Calculated properties

Task: estimate the r²SCAN result for PrOsIrB2 in Fdd2.
Answer: mass per unit volume 11.92 g/cm³, energy above the lowest-energy combination of other phases -37 meV/atom and total density of states (TDOS) at E_F 0.22 per eV per atom

Q: What does PBEsol give for Sr2TaReO6 in Fm-3m?
A: The average volume per atom is 12.6 A^3/atom.

Q: What does r²SCAN, of the electrons alone, at long wavelengths give for rhombohedral Rb2Th2P3F in R-3m?
A: The n is 2.710 and the n_max − n_min is 0.949.

Task: estimate the r²SCAN result for monoclinic NaSbO2 in P21.
Answer: maximum phonon frequency ω_max at the Gamma point (no NAC) 676 cm-1, ν (strongest Raman line) 676 cm-1, Raman scattering efficiency of the strongest peak above 50 cm⁻¹ 601.8 10⁻⁹ per cm and steradian, total Raman scattering efficiency above 50 cm⁻¹ (excluding LO modes) 1995.9 10⁻⁹ per cm and steradian and Raman peak area ratio A_strongest/A_total for non-LO modes above 50 cm⁻¹ 30 %